Sc4Sb3Se (Cmmm) was studied in Ziman's formula (on r2SCAN's electron-phonon coupling, with PBEsol's spin-orbit correction), where its rise of the phonon-limited resistivity with temperature at 300 K in r2SCAN, with any correction for spin-orbit coupling equals 0.369 % per K.
Within r²SCAN, tetragonal CoSrSiH(103) surface (P4/nmm) (no spin) is found to have a surface energy of 1.21 J/m2.
Within AMSET without the carriers' screening of phonons (r2SCAN's bands fitted to HSE06's, with spin-orbit coupling), orthorhombic HgSr2As2 (Cmc21) is found to have a mobility of holes at 600 K by AMSET of 23 cm²/(V s), a peak power factor with holes at 600 K by AMSET of 7.5 μW/(cm K²), a Seebeck coefficient with 10¹⁹ holes per cm³ at 600 K by AMSET of 319 μV/K, a peak figure of merit with holes at 600 K for an assumed lattice of 0.32, a mobility of holes at 600 K by AMSET along the second-best axis of 17 cm²/(V s) and a rate at which polar phonons scatter holes in the pure crystal at 600 K of 143.2 per ps.
Within rev-vdW-DF2, trigonal ZnTl2O2 (P3m1) is found to have a density of 9.42 g/cm³ and an energy above competing phases of 125 meV/atom.